DFT (r2SCAN) predicts that Ni2YSi2 in I4/mmm has a density of 5.94 g/cm3, an E_compound − E_competing phases of -59 meV/atom, an E_coh of 5.42 eV atom⁻¹ and a Fermi-level density of states of 0.52 per eV per atom.
r²SCAN+rVV10 predicts that a LaNi2 (111)/AlSb (111)B stack, fit 2 has a shortest interfacial contact distance of 2.43 Å and an interfacial dipole of -0.496 eV.
DFT (r2SCAN) gives Co3Si6H in P-3m1 (remark: the crystal is unstable) a driving force (−ΔE) for reaction with solid copper of 0.10 eV per Cu atom.
DFT (r2SCAN) predicts that Ta3C2 in R-3m has a formation energy of -0.71 eV atom⁻¹.
r²SCAN+rVV10 predicts that a CoAl (100)/Ta2Ni (211) stack has an interfacial work of separation of 6.73 J m-2, a shortest interfacial contact distance of 2.30 Å and a contact potential difference Φ(CoAl) − Φ(Ta2Ni) of 0.133 eV.
r²SCAN+rVV10 with HSE06 band edges predicts that Zn2SnO4 (010) [spinel (110)] deposited on BaSnO3 (110) has a VBO (Zn2SnO4 − BaSnO3) of 0.0310 eV and a CBO (Zn2SnO4 − BaSnO3) of 0.262 eV.
r²SCAN+rVV10 with HSE06 band edges predicts that GaSb (111)A deposited on AgYTe2 (101) has a VBO (GaSb − AgYTe2) of 0.558 eV and a CBO (GaSb − AgYTe2) of -0.264 eV.
r²SCAN+rVV10 gives a LiF (100)/HfPdSn (100) stack an interfacial work of separation of 0.399 J m-2, a shortest interfacial contact distance of 2.16 Å and an interfacial dipole of -1.80 eV.